First-principles data

1. ScGe2SbTe5 (P3m1), V(Te)^{0} center (next to 3 Sb), 36-atom supercell, elemental reference states: r²SCAN (remark: doubtful: it includes the strain energy of another functional's geometry) formation energy 1.70 eV